DFT results

Ti4SiC2 (Cmcm, no. 63)
functional: PET-OMAD-S (machine-learned potential)
Debye characteristic temperature from elastic data: 688.6 K

TaPt5(100) surface (C2/m, no. 12), 12.6 Å film
functional: r²SCAN+SOC
E_vac − E_F: 5.20 eV

NbNi2Cu (Pmmn, no. 59)
functional: r²SCAN
volume: 12.4 Å³ per atom

La4Cu2O(100) surface (I4/mmm, no. 139), 9.8 Å film
functional: HISS
remark: doubtful: it includes the strain energy of another functional's geometry
E_surf: 0.90 J/m^2

Cu2CdSiS2Se2 (Fmm2, no. 42)
functional: GGA-PBEsol
calculated min. direct gap: 0.731 eV

GaAlNP(110) surface (Pmc21, no. 26), 15.2 Å film
functional: GGA-PBEsol
electron affinity (EA): 4.26 eV

GdPdTl (P-62m), (10-10) surface, 13.3 Å film
functional: r²SCAN
electronic density of states near the Fermi level (within about 0.2 eV): 0.644 states/eV per atom
spin polarization near the Fermi level: 2.57 %
largest local spin magnetic moment μ_spin: 7.223 μB

MgZrPdCu (F-43m, no. 216), neutral vacant Zr site (Vac_Zr), 32-atom cell
functional: r²SCAN+SOC
electronic density of states near the Fermi level (within about 0.4 eV): 0.610 states/eV per atom

K4Y2Sb2Se7I (P1, no. 1), middle pair
functional: mBEEF
remark: doubtful: it includes the strain energy of another functional's geometry
pair interaction energy E_int (negative values indicate attraction): -0.554 eV

Hf2ZrTiN2(010) surface (Amm2, no. 38), 7.5 Å film
functional: r²SCAN
E_vac − E_F: 3.57 eV

MgZn5GeO8 (Immm, no. 71)
functional: GGA-PBEsol
bulk modulus B_0: 162 GPa

ScZrSi (P4/nmm)
functional: r²SCAN
electronic density of states near the Fermi level (within about 0.4 eV): 0.691 states/eV per atom

Au6Sn2Bi (C2/c), (001) surface, 14.0 Å film
functional: HSE
electronic density of states near the Fermi level (within about 0.2 eV): 0.286 states/eV per atom

Ir2Rh, (001) film, about 11 Å thick, with Ag for the outermost Rh
functional: GGA-PBEsol
E_vac − E_F: 5.23 eV

CsZnBr3(001) surface (C2/m, no. 12), 11.6 Å film
functional: SevenNet-l3i5 (machine-learned potential)
E_surf: 0.03 J/m^2

SnPtSe4 (P-3m1, no. 164), neutral vacant Sn site (Vac_Sn), 24-atom cell
functional: optB88-vdW
electronic density of states near the Fermi level (within about 0.4 eV): 0.315 states/eV per atom